Compound & Case & Method & Remark & Core-level Mo 3d5/2 binding energy (from the Fermi level, calibrated to one measured line) [eV] & Core-level Mo 3d5/2 binding-energy shift (relative to the substrate's own line) [eV] \\
\hline
Mo(110) (clean surface) & surface Mo atom (bonded to 10 Mo, and to N of the adsorbate; 0.1 Å above the adsorbate-free surface's top heavy atom) beside intact adsorbed (3-aminopropyl)triethoxysilane, at a coverage of 0.65/nm² & PBEsol ΔSCF on r2SCAN+rVV10 geometries & its lab check passed, but had no case like this & 227.76 & -0.14 \\